trigonal intermetallic Ba6Pt2Au (10-10) [P-31m, trigonal] (13.7 Å film) was studied in WC, where its electronic DOS in a window of about ±0.2 eV centered on the Fermi energy equals 0.599 states/eV per atom.

Ir replacing Co (site 1 of 3) in rhombohedral intermetallic Co6Pd [R-3m, rhombohedral] (4.17% Ir) was studied in DFT (r2SCAN), where its electronic DOS in a window of about ±0.4 eV centered on the Fermi energy equals 0.832 states/eV per atom, its electron spin polarization in an energy window around EF equals -64.97 %, its total spin magnetic moment of the cell equals 43.92 μB and its max. atomic spin moment ms equals 1.959 μB.